{"formula": "Pb2CdO2Br2", "sg": "C2/m", "xc": "r²SCAN+rVV10", "hole mass (at 7° from the normal to the bc plane) [m_e]": 1.1, "hole mass (along b) [m_e]": 1.2, "hole mass (at 7° from c) [m_e]": 1.4}
{"formula": "Mg4MnS5", "sg": "C2/m", "xc": "r²SCAN", "hole mass (at 9° from [101]) [m_e]": 2.0, "hole mass (along b) [m_e]": 2.5, "hole mass (at 11° from [10−1]) [m_e]": 5.5}
{"formula": "K2Mg3O4", "sg": "C2/c", "xc": "r²SCAN", "hole mass (along b) [m_e]": 2.6, "hole mass (at 3° from c) [m_e]": 9.8, "hole mass (at 3° from the normal to the bc plane) [m_e]": 39}
{"formula": "LaIrF6", "sg": "P-31c", "xc": "r²SCAN", "hole mass (along c) [m_e]": 9.0}
{"formula": "Sm5Nb2O12", "sg": "C2/m", "xc": "r²SCAN", "hole mass (along b) [m_e]": 3.2, "hole mass (along c) [m_e]": 18}
{"formula": "ZnNiSnO4", "sg": "Imma", "xc": "r²SCAN+U", "hole mass (along a) [m_e]": 0.80, "hole mass (along b) [m_e]": 11}
{"formula": "Cd3GeO5", "sg": "P4/nmm", "xc": "r²SCAN", "hole mass (in the ab plane) [m_e]": 1.4, "hole mass (along c) [m_e]": 3.4}
{"formula": "C10H10Na2O8S2", "sg": "P21/c", "xc": "r²SCAN+rVV10", "hole mass (along b) [m_e]": 1.6}
{"formula": "potassium pentafluorotellurate (KTeF5)", "sg": "Pbcm", "xc": "r²SCAN", "hole mass (along c) [m_e]": 3.9, "hole mass (along a) [m_e]": 4.2, "hole mass (along b) [m_e]": 4.6}
{"formula": "chromium sulfide chloride (CrSCl)", "sg": "Pmmn", "xc": "r²SCAN+rVV10", "hole mass (along b) [m_e]": 0.42, "hole mass (along a) [m_e]": 2.0, "hole mass (along c) [m_e]": 2.5}
{"formula": "AgGaCl5", "sg": "C2/c", "xc": "r²SCAN+rVV10", "hole mass (at 3° from c) [m_e]": 4.1, "hole mass (along b) [m_e]": 21, "hole mass (at 3° from the normal to the bc plane) [m_e]": 31}
{"formula": "C18H15Cl3N2Zn", "sg": "P-1", "xc": "r²SCAN+rVV10", "hole mass (at 4° from the normal to the bc plane) [m_e]": 2.5, "hole mass (at 21° from the normal to the ac plane) [m_e]": 3.7, "hole mass (at 13° from c) [m_e]": 11}